Simulation summary

Cu4 S2 Se3 Sn2 Te1 (space group P1, no. 1); DFT (r2SCAN); average distance from Te to its 4 nearest neighbors 2.609 Å
Hg6 S1 Se4 Te1 (space group Cm, no. 8); DFT-PBEsol; average distance from Te to its 4 nearest neighbors 2.778 Å; average distance from S to its 4 nearest neighbors 2.571 Å